Calculated properties

C₁₃H₁₄Cl₂N₂Zn (P2₁/m); r²SCAN+rVV10; first-order pressure coefficient of the electronic gap -121 meV/GPa; calculated band gap volume deformation potential 1.44 eV; calculated dE_g^dir/d ln V 1.02 eV; modulus of hydrostatic compression 11.9 GPa